First-principles data

TaPt8 [I4/mmm] by r2SCAN+SOC (remark: doubtful: it includes the strain energy of another functional's geometry) → formation enthalpy -0.41 eV atom⁻¹
La2PtAs2 [P63/mmc] by PET-OMat-S (machine-learned potential) → formation enthalpy -1.41 eV atom⁻¹
HfTiTaPd [P4mm] by r2SCAN → formation enthalpy -0.32 eV atom⁻¹
Fe6Pd8CoNi [Cmmm] by SevenNet-l3i5 (machine-learned potential) → formation enthalpy -0.07 eV atom⁻¹
FePtCu2 [P4mm] by LDA (remark: doubtful: it includes the strain energy of another functional's geometry) → formation enthalpy 0.00 eV atom⁻¹
Sc3SeTeS [C2/c] by PET-OMAD-S (machine-learned potential) → formation enthalpy -1.61 eV atom⁻¹
Zr4Ni3PdBi4 [Fmm2] by r2SCAN+D3(BJ) → formation enthalpy -0.42 eV atom⁻¹
Y3Cu4SiGe3 [Imm2] by PBEsol → formation enthalpy -0.70 eV atom⁻¹
MoSiGe [P3212] by rSCAN → formation enthalpy -0.22 eV atom⁻¹
Ta3Nb4C7 [R-3m] by PET-MAD-S 1.6 (machine-learned potential) → formation enthalpy -0.72 eV atom⁻¹
Ca7Pd2Au2 [Imm2] by MACE-MPA-0 (machine-learned potential) → formation enthalpy -0.62 eV atom⁻¹
Ti5Sb [Cmmm] by PBEsol → formation enthalpy -0.27 eV atom⁻¹
Ag4Cu [C2/c] by MS-PBEl (remark: doubtful: it includes the strain energy of another functional's geometry) → formation enthalpy 0.06 eV atom⁻¹
LuAg4 [I4/m] by r2SCAN → formation enthalpy -0.21 eV atom⁻¹
HfAuAl [P63/mmc] by r2SCAN → formation enthalpy -0.58 eV atom⁻¹
lithium aluminum selenide [I-42d] by PBEsol → formation enthalpy -1.06 eV atom⁻¹